DFT results

Crystal; Space group; Case; Theory; Result
In4PBi3; Amm2; +1% uniaxial strain along [010]; MACE-MPA-0 (machine-learned potential); "strain energy per atom 0.220 meV/atom; uniaxial stress σ (positive in tension) 0.251 GPa"
Sn3Si5; Cm, monoclinic; -1.2% uniaxial deformation along [100]; LDA; "strain energy per atom 1.404 meV/atom; uniaxial stress σ (positive in tension) -1.508 GPa"
Ga2SeS; P3m1, trigonal; +1% uniaxial deformation along [11-20]; PET-OMat-S+D3(BJ) (machine-learned potential); "strain energy per atom 0.652 meV/atom; uniaxial stress σ (positive in tension) 0.914 GPa"
MgLu2S4 thiospinel; -; +3.6% biaxial (001) strain at constant perpendicular cell length; PET-OMat-S (machine-learned potential); "strain energy per atom 25.86 meV/atom; avg. in-plane stress (+ = tension) 4.508 GPa"